DFT results

When Au2 Nb1 [I4/mmm] is calculated with r2SCAN, the states at Fermi level with spin-orbit coupling is 0.59 per eV per atom.

When Sb5 Sr1 [C2/m] is calculated with r2SCAN+rVV10, the mean Bader basin volume (Sr) is 20.5 Å³ and the mean Bader basin volume (Sb) is 32.2 Å³.

When Cl6 Co1 K1 Mn1 [P1] is calculated with r2SCAN+U+rVV10, the energy above hull is 42 meV/atom and the density is 2.62 g/cm³.

When MgCo4In6 [I-42m] is calculated with r2SCAN, the electrons per atom (filled shells, Co 3d) is 7.8, the band centre from the Fermi level (filled shells, Co 3d) is -2.47 eV, the electrons per atom (filled shells, In 5s) is 1.3, the band centre from the Fermi level (filled shells, In 5s) is -5.50 eV, the electrons per atom (filled shells, In 5p) is 2.2 and the band centre from the Fermi level (filled shells, In 5p) is -3.24 eV.